Calculated properties

Compound	Symmetry	System	Theory	Remark	Result
amorphous SiOₓ with x = 1.75 (modelled as Si40O70)	-	reaction Si-Si + H2O → Si-OH + H-Si of one molecule with one Si-Si bond, at one 2.29 Å bond picked for a low transition state and as typical, with the attacked Si bonded to 3 O and 1 Si, and the leaving Si to 3 O and 1 Si at angles of 100°, 109° and 120° to the bond, in the product	r²SCAN+rVV10	the glass is a bond-switching model	Si···Si separation between the attacked centre and the departing atom 3.02 angstrom; Si(attacked)–O(molecule) distance 1.66 angstrom; interatomic distance between the reacting molecule's O and the migrating H 2.23 angstrom; Si(leaving)–H(transferred) distance 1.46 angstrom
gas-phase dissociation GeMe2(vinyl) → GeMe2 + C2H3	-	-	PBE0-D3(BJ)//ωB97X-D3(BJ)	not checked against measurements; a structure keeps a stray imaginary mode	bond dissociation energy at 0 K 2.52 eV
amorphous InGaZnO4	-	O atom (bonded to 2 In and 1 Zn; 3.59 Å from the defect) at an O vacancy holding one H (charge -1; as H on metal; the missing O was bonded to 1 In, 2 Ga and 1 Zn; nearest metals Ga at 1.8 Å, Ga at 2.1 Å, In at 2.3 Å, Zn at 2.4 Å and In at 3.7 Å)	r2SCAN	not checked against measurements; a learned potential made the glass; metals trap two of the electrons, and in HSE06 such forms are almost never as stable as charge +1; without the cell's charged background, about 0.2 eV higher per unit of positive charge; with the core hole its sign may differ	initial-state chemical shift of the O 1s binding energy from its mean in the defect-free film -0.52 eV; change in the atom's initial-state O 1s binding energy on introducing the defect 0.12 eV
anatase TiO2	-	iron at the titanium position (Fe_Ti), charge +2, spin 2, about Cs symmetry, nucleus: O with 1 Fe at 1.90 Å and 2 Ti at 2.16 to 2.33 Å, 1.9 Å from the atom with the most spin	r²SCAN on HSE06 geometries	a lower, rearranged state exists; in a test radical the isotropic part was over 25% off the all-electron value	isotropic ¹⁷O hyperfine constant A_iso -27.3 MHz; axial component of the ¹⁷O hyperfine tensor, (A∥ − A_iso)/2 -29.1 MHz
amorphous SiO2 with 4.1 OH per nm²	-	N atom (in C8H25MoN4; bonded to H, 2 C and Mo) of reacted Mo(NMe2)4 (turned into C8H25MoN4 (with H from the slab, on O)), coverage 0.69 per nm²	PBEsol ΔSCF on r²SCAN+rVV10 geometries	not checked against measurements; one small patch, and a learned potential made the glass; the surface is metastable, as it has a lower form; other products may be lower	core-level N 1s binding-energy shift (relative to N bonded to 2 C and Mo in gaseous Mo(NMe2)4) 1.68 eV
amorphous InGaZnO_x (In/Ga/Zn molar ratio 4/2/3)	-	Zn atom (neighbours O at 1.95, 1.95, 1.98 and 1.99 Å; nearest metal Zn at 2.75 Å; 3.22 Å from the defect) at an O vacancy (charge +2; the missing O was bonded to 1 In, 2 Ga and 1 Zn; nearest metals In at 2.2 Å, Ga at 2.2 Å, Ga at 2.4 Å, Zn at 3.1 Å and Ga at 3.2 Å)	r2SCAN	not checked against measurements; a learned potential made the glass; the structure isn't a minimum in HSE06; without the cell's charged background, about 0.2 eV higher per unit of positive charge; with the core hole its sign may differ	initial-state chemical shift of the Zn 1s binding energy from its mean in the defect-free film -0.33 eV; change in the atom's initial-state Zn 1s binding energy on introducing the defect -0.64 eV
HfO2	Pca2_1	sulfur at the oxygen position (S_O), on the 4a site with 3 Hf + 1 O neighbours at a mean 2.21 Å, with the pure elements as reservoirs	HSE06	not checked against measurements	formation energy (EF = Eg/2) 5.11 eV; lowest-formation-energy charge state at midgap 0.00 e; defect formation energy ΔHD,q (q = +4, EF = EV) -1.33 eV; defect formation energy ΔHD,q (q = +2, EF = EV) 1.29 eV; defect formation energy ΔHD,q (q = 0, EF = EV) 5.11 eV
gaseous CoBr(CO)	-	name: bromo(carbonyl)cobalt	ωB97M-V//ωB97X-D3(BJ)	-	spin multiplicity of the lowest electronic state 3